* orthorhombic BaO6SrZr2 (space group No. 44), pressurized to 4 GPa: PBEsol average electron effective mass 0.64 m_e
* rhombohedral Al2BiO6Sc (space group No. 146), +2% (0001) biaxial strain: SevenNet-l3i5 (machine-learned potential) energy relative to the unstrained structure 10.46 meV atom⁻¹, ⟨σ∥⟩ (tension positive) 7.666 GPa
* trigonal GaInP2 (space group No. 156), [11-20] axis strained uniaxially by +1%: PBEsol cell volume per atom 22.8 Å3/atom
* rhombohedral Nb2O6Pb (space group No. 146): MS2 (remark: doubtful: it includes the strain energy of another functional's geometry) ΔEf -2.41 eV/atom
* tetragonal HfN2Ti (space group No. 123): PBE DOS within ~0.2 eV of EF 0.405 states/eV per atom, mean magnitude of the group velocity on the Fermi surface 7.399 10⁵ m/s
* Hf2PtNiGe2 (space group P-4m2): GW (G₀W₀@PBE) calculated band gap 0.71 eV
* rhombohedral Hf2N5Ti3 (space group No. 166), [0001] axis strained uniaxially by +2%: PET-OMAD-S (machine-learned potential) energy relative to the unstrained structure 3.765 meV atom⁻¹, longitudinal stress in uniaxial tension (+) or compression (−) 5.974 GPa
* tetragonal Co3Cu (space group No. 139): PET-OMat-S (machine-learned potential) cell volume per atom 11.1 Å3/atom
* orthorhombic N2VW (space group No. 38): PBEsol DOS within ~0.2 eV of EF 0.479 states/eV per atom
* orthorhombic AsGa4Sb3 (space group No. 38): SevenNet-0+D3(BJ) (machine-learned potential) cell volume per atom 27.2 Å3/atom
* orthorhombic AsNb2P (space group No. 44), [100] axis strained uniaxially by -0.5%: PBE unit cell dimension a 3.368 Å, unit-cell parameter b 3.439 Å, c-axis lattice parameter 11.62 Å, crystal density 7.199 g/cc, average nearest-neighbor distance ⟨dNN⟩ 2.564 Å, shortest As–neighbor distance in the first coordination shell 2.612 Å
* trigonal Al2AsSb (space group No. 156), [1-100] axis strained uniaxially by +3%: PBE (remark: without LO-TO splitting) ω_max(Γ) 334 cm-1